| Formula | Symmetry | Functional | Result |
|---|---|---|---|
| La2RuPt3As4 | P-4m2 | r2SCAN | average atomic basin volume of lanthanum from Bader analysis 21.0 Å³; average atomic basin volume of ruthenium from Bader analysis 18.7 Å³; average atomic basin volume of platinum from Bader analysis 21.3 Å³; average atomic basin volume of arsenic from Bader analysis 17.4 Å³ |
| SrMoMnP2 | I-4m2 | r2SCAN | net magnetic moment μ 0.63 μ_B/atom |